Calculated properties

Nb$_{2}$O$_{5}$ glass, one Ar atom, most favorable site in one cell, center to nearest glass atom 2.72 Å before insertion, shortest contact after insertion 2.87 Å for Ar–O, no thermal motion by r2SCAN+rVV10 (remark: a learned potential made the glass) -> Ar Bader charge -0.01 e, displacement of the most displaced atom of the amorphous host 0.24 Å, distortion energy of the glass matrix 0.10 eV